DFT results

At the r2SCAN level, a Zn atom (neighbours O at 2.04, 2.05, 2.07, 2.19 and 2.20 Å; nearest metal Ga at 2.84 Å; 4.2 Å from the defect) at an O vacancy (charge +1; the missing O was bonded to 2 Ga and 2 Zn; nearest metals Zn at 1.7 Å, Ga at 1.8 Å, Ga at 2.2 Å, Zn at 2.9 Å and Ga at 3.6 Å) in amorphous Ga-Zn oxide (Ga:Zn = 1:2) (remark: a learned potential made the glass; this form is never the stable one in HSE06) shows a s-channel spin population in the atom's projector augmented-wave sphere of 0.003 electrons, a p-projected spin density integrated over the atomic PAW sphere of 0.000 electrons and an on-site d spin population (PAW sphere) of 0.001 electrons. At the HISS level, a regular Si-O bond near the interface of nitrided SiO2 on Si(001) (0.9 Å into the amorphous SiO2 from interface 1, total charge 0, reaction: among the atoms of Si-O + H2, a step that breaks H-H and forms Si-H and O-H) (remark: one path at one site in one model; not checked against measurements) shows an initial-state energy relative to the isolated neutral site and gas-phase H2 of 0.02 eV and an energy of the final state with respect to the neutral site plus free H2 of 2.40 eV. According to scalar-relativistic LDA, an isolated pair of neutral Zn and Hf atoms (lowest electronic state found, head-on collision, by centre-of-mass energy) (remark: not checked against measurements; lacks spin-orbit coupling, which matters here) has a closest-approach distance at 1 eV of 2.034 Å, a closest-approach distance at 3 eV of 1.875 Å, a closest-approach distance at 10 eV of 1.623 Å, a closest-approach distance at 30 eV of 1.361 Å and a closest-approach distance at 100 eV of 1.092 Å. According to r2SCAN+rVV10//rev-vdW-DF2, CCHCHCCHCHCHCO* → CHCHCHCCHCHC* + CO* on Rh(211) (remark: the same calculation in rev-vdW-DF2 missed its lab check; the slab's lower magnetic state isn't used) has a forward barrier Ea,fwd, referenced to the adsorbed reactant of 0.33 eV. According to ωB97M-V/SMD//B3LYP-D4, the first transition state in the aqueous cleavage of the Sn-O bond of Sn(OH)3-OSn(OH)2CH3 (a cluster model of a tin-oxo resist) by HF with H3O⁺ (3 further explicit waters, etchant at 1 mol/L, its parts already together, a path on which the metal first binds the new group; at this point: Sn-F forms) has a WBI of the Sn–O bond to the leaving group of 0.71, an intrinsic atomic orbital partial charge on the central tin atom of 1.98 e, an IAO charge on the leaving O of -1.02 e and a WBI of the forming Sn–F bond of 0.05. At the r2SCAN level, an O atom (bonded to 1 Ga and 3 Zn; 3.24 Å from the defect) at interstitial H (charge -1; as a hydroxyl; nearest metals Ga at 2.2 Å, Ga at 2.5 Å, Ga at 2.7 Å, Zn at 2.8 Å and In at 3.0 Å) in amorphous InGaZnO4 (remark: such values missed their lab check; a learned potential made the glass; metals trap two of the electrons, and in HSE06 such forms are almost never as stable as charge +1; includes a lasting rearrangement of the glass) shows a C_Q(¹⁷O) of 3.65 MHz and an EFG asymmetry parameter η of 0.60. According to rev-vdW-DF2, SiH3F adsorbate on the silicon-terminated (111) face of TiSi2 in the C54 structure (remark: some starts fell apart, so it may be short-lived) has an adsorption-induced change in zero-point energy of -0.01 eV, a net atoms-in-molecules (AIM) charge of the adsorbate of -0.31 e, a work function change upon adsorption at one adsorbate per 1.36 nm² of 0.22 eV and a top harmonic vibrational frequency of the adsorbed species of 2132 1/cm. According to HSE06, interstitial H in MgO (Fm-3m) (in its lowest form at each charge) (remark: not checked against measurements) has a ΔEf (q = -1, EF = E_VBM) at a hydrostatic volume change ΔV/V0 = -1.5% of 178 meV, a ΔEf (q = -1, EF = E_VBM) at a hydrostatic volume change ΔV/V0 = +1.5% of -175 meV, a strain-induced change in formation energy of the defect in charge state -1 with the Fermi level at the valence band maximum, most favourable orientation, (001) biaxial strain of -2% of 202 meV, a strain-induced change in formation energy of the defect in charge state -1 with the Fermi level at the valence band maximum, most favourable orientation, (001) biaxial strain of +2% of -403 meV, a ΔE_form (-1% strain, uniaxial stress ∥ [110], q = -1, EF at VBM, most stable orientation) of 39 meV and a ΔE_form (+1% strain, uniaxial stress ∥ [110], q = -1, EF at VBM, most stable orientation) of -126 meV.